* BaMg4AuZn2 [R-3m]: r²SCAN wavelength of the dip in reflectivity 690 nm, reflectivity at the dip 66 %
* Sc6CuSn2 [P-62m]: r²SCAN wavelength of the dip in reflectivity 400 nm, reflectivity at the dip 37 %
* rhombohedral B2 Ca1 O6 Sc1 [R-3]: r²SCAN wavelength of the dip in reflectivity 500 nm, reflectivity at the dip 2 %
* tetragonal Cu2 Ga1 Ir1 [P4/mmm]: r²SCAN wavelength of the dip in reflectivity 460 nm, reflectivity at the dip 46 %